Computed values

Q: What does r2SCAN meta-GGA give for Tb3Co2Ge3 [Cmcm]?
A: The formation energy per atom is -0.73 eV per atom.

Task: estimate the r2SCAN+U result for MnV(P2O7)2 [#1].
Answer: formation energy per atom -2.34 eV per atom

Q: What does HSEsol give for In2AlN3 [P63mc]?
A: The formation energy per atom is -0.44 eV per atom.

Q: What does r2SCAN meta-GGA give for CaNi2Ge2 [#139]?
A: The formation energy per atom is -0.56 eV per atom.

Q: What does r2SCAN meta-GGA give for LaNiGe2 [#63]?
A: The formation energy per atom is -0.81 eV per atom.

Q: What does r2SCAN+rVV10 give for KPr3Se4 [#194]?
A: The formation energy per atom is -2.07 eV per atom.

Task: estimate the r2SCAN meta-GGA result for Ca6N3IBr2 [#164].
Answer: formation energy per atom -1.55 eV per atom

Task: estimate the HSE06 hybrid DFT result for Ruddlesden–Popper Sr3Ti2O7.
Answer: formation energy per atom -3.21 eV per atom

Q: What does r2SCAN meta-GGA give for SrHf3N4 [#166]?
A: The formation energy per atom is -1.76 eV per atom.

Task: estimate the r2SCAN meta-GGA result for Mg2ZnSe2S [Cmc21].
Answer: formation energy per atom -1.31 eV per atom

Task: estimate the r2SCAN meta-GGA result for Hf2TlC [P63/mmc].
Answer: formation energy per atom -0.73 eV per atom

Q: What does r2SCAN meta-GGA give for FeGa [#123]?
A: The formation energy per atom is -0.03 eV per atom.

Q: What does r2SCAN+rVV10 give for GaAs?
A: The formation energy per atom is -0.44 eV per atom.
Experiment gives it a formation enthalpy of -17.7 kcal/mol (298 K).

Q: What does r2SCAN meta-GGA give for Ba4P [Fdd2]?
A: The formation energy per atom is -0.60 eV per atom.

Q: What does GGA-PBEsol give for MnP-type PdGe [#62]?
A: The formation energy per atom is -0.51 eV per atom.

Q: What does r2SCANh give for AgBi3O6 [#10]?
A: The formation energy per atom is -0.90 eV per atom.